First-principles data

Compound, System, Theory, Remark, Favoured charge state with the Fermi energy at the 4H-SiC VBM [e], Most stable charge state when EF lies at the CBM of 4H-SiC [e]
H_i near the interface of nitrided SiO₂ with polar-face 4H-SiC, "1.5 Å into the amorphous SiO2 from interface 1, the Si face, (0001), of 4H-SiC against nitrided SiO2, bonded to 1 C at charge +2, bonded to 1 C at charge -1", DFT-r2SCAN, one site in one model; shallow levels aren't counted; includes a wider rearrangement of the stack, 1, -1
V_O centre in the near-interface region of the Al₂O₃/4H-SiC(0001) system, "5.3 Å into the amorphous Al2O3 from interface 2, the C face, (000-1), of 4H-SiC against Al2O3, at a site bonded to 3 Al", DFT-r2SCAN, one site in one model; shallow levels aren't counted; a lower structure may be missing, 2, 0.00